Calculated properties

HSE06 on r2SCAN geometries gives a Zn atom (bonded to 4 O; 3.71 Å from the defect) at an O vacancy with one H 3.4 Å away (charge -1; as H on metal; the missing O was bonded to 1 Ga and 2 Zn; the metals nearest to the vacant site are Zn at 1.6 Å, Zn at 1.7 Å, Zn at 2.1 Å, Zn at 2.2 Å and Zn at 3.3 Å) in amorphous phase of In-Ga-Zn-O with 1:1:4 cation stoichiometry (remark: such values missed their lab check; a learned potential made the glass; it may ionize in a larger cell; metals trap two of the electrons, and in HSE06 such forms are almost never as stable as charge +1; includes a lasting rearrangement of the glass) a ⁶⁷Zn quadrupole coupling C_Q (eQV_zz/h) of -23.5 MHz.
r2SCAN gives an In atom (neighbours O at 2.10, 2.11, 2.16, 2.25 and 2.31 Å; H at 2.02 Å; nearest metal In at 3.23 Å; 2.02 Å from the defect) at an O vacancy holding one H (charge +1; as H on metal; the missing O was bonded to 4 In; nearest metals In at 2.1 Å, In at 2.2 Å, In at 2.2 Å, In at 2.4 Å and In at 3.8 Å) in amorphous In-Zn-O with In:Zn = 5:1 (remark: such values missed their lab check, which had only other elements; a learned potential made the glass; includes a lasting rearrangement of the glass) a C_Q (e²qQ/h) of ¹¹⁵In of 151 MHz and a η_Q of 0.77.
HSE06 on r2SCAN geometries predicts that sulfur on the phosphorus sublattice at the In-core 30° Shockley partial dislocation in InP (indium monophosphide) in F-43m, cubic (Burgers vector 1/6⟨112⟩, line along ⟨110⟩, glide plane (111), core structure: glide set, with its core atoms paired along the line, one defect per 16.7 Å of line) (remark: the same calculation in r2SCAN missed its lab check in Si; includes the potential of a charged line, which depends on the cell) has an E_b to the dislocation (E_b > 0 attractive), E_F − E_VBM = 0.83 eV of 0.38 eV and an E_b to the dislocation (E_b > 0 attractive), E_F − E_VBM = 1.33 eV of 0.38 eV.
DD-PBE0 on HSE06 geometries predicts that Sc_Hf-H_i in ordered Hf0.5Zr0.5O2 in Pc, monoclinic (polar orthorhombic phase, Hf and Zr in alternate (001) planes, charge +1, spin 1/2, about C1 symmetry, nucleus: H with 1 O at 0.98 Å, 1 Sc at 2.28 Å and 1 Zr at 2.49 Å, part of the defect, 3.14 Å from the atom with the most spin) has a ¹H Fermi contact coupling of -0.24 MHz, a ¹H dipolar hyperfine coupling T (A∥ = a_iso + 2T) of 1.91 MHz and a N↑ − N↓ in the atom's Voronoi cell of 0.000 electrons.